{"formula": "La2Ir4AlSn3", "sg": "P-4m2", "case": "neutral Al-on-Sn antisite (4-fold site), 30-atom cell", "xc": "r2SCAN meta-GGA", "density of states within about 0.4 eV of the Fermi level [states/eV per atom]": 0.559}
{"formula": "Ti2InN", "sg": "R3m", "case": "(11-20) surface, 4.6 Å film", "lab value": "bulk Ti2InN (Cr2AlC type, P63/mmc): band gap = 0 eV (a metal, no gap)", "xc": "r2SCAN meta-GGA", "calculated band gap [eV]": 0.00}
{"formula": "Ag3Sn", "case": "(100) film, about 9 Å thick ({11-20} on the underlying hexagonal axes), with Pd for the outermost Ag", "xc": "HSE06 hybrid DFT", "calculated band gap [eV]": 0.00}
{"formula": "Fe₂P₂O₇", "sg": "C2/m", "xc": "HSE06 hybrid DFT", "remark": "doubtful: the run may have ended in a false, metastable or unconverged electronic or spin state", "calculated band gap [eV]": 1.01}